DFT results

According to PBE+D3(BJ), the (11-20) surface of HgCd2S2Se (P3m1) (4.2 Å film) (remark: doubtful: it includes the strain energy of another functional's geometry) has a γ_surf of 0.39 J m-2.
According to DFT (PBEsol), the (010) surface of SnGeTe2 (Cm) (10.7 Å film) has an electron affinity χ of 4.19 eV.
At the DFT-LDA level, the (0001) surface of D019 Ti3Ga (P63/mmc) (11.5 Å film) shows a WF of 4.23 eV.
According to DFT (PBE), the (100) surface of Cd2ZnSSe2 (I-4m2) (6.3 Å film) has a calculated minimum direct band gap of 1.563 eV.
At the DFT (PBEsol) level, Ga substituting for In (7-fold site) in Pt3In7 (Im-3m) (3.57% Ga) shows a density of states within about 0.4 eV of the Fermi energy of 0.270 states/eV per atom.
According to DFT-LDA, the trigonal Te (0001) surface (thickness t = 10.0 Å) has a WF of 4.59 eV. When Te (A8, P3121) is measured, the work function is 4.76 eV (photoelectric).
According to PET-OMAD-S (machine-learned potential), ordered Sr1.5Ca0.5ZnWO6 (P1) has a volume per atom of 12.2 Å^3/atom.
According to DFT (PBEsol), the NaCl (110) surface (thickness t = 21.8 Å) has a mean nearest-neighbour (NN) spacing of 2.769 Å, a slab thickness d between the centres of the outermost atoms of 19.85 Å and a smallest interatomic separation of 2.692 Å.
According to revPBE, GaVC2 (P3m1) (remark: doubtful: it includes the strain energy of another functional's geometry) has a ΔE_f of 0.39 eV/atom.
At the MACE-MPA-0 (machine-learned potential) level, the Mn2IrAu (110) surface (P4/mmm) (thickness t = 5.9 Å) (remark: not the ground state) shows a γ_surf of 1.50 J m-2.
According to LAK, a free-standing 2D crystal of ordered MoS0.5Se1.5 (P2/m) (2 layers thick) has an electron affinity χ of 4.22 eV.
At the DFT (PBE) level, the ordered Mg0.2Hg0.8Te (100) surface (I-4m2) (thickness t = 6.9 Å) (remark: doubtful: it includes the strain energy of another functional's geometry) shows a γ_surf of 0.22 J m-2.